Simulation summary

We ran HSEsol on Ba5BiPO2 (Cm) and found that its calculated lowest direct bandgap is 1.697 eV and its median energy of optical excitations is 3.833 eV.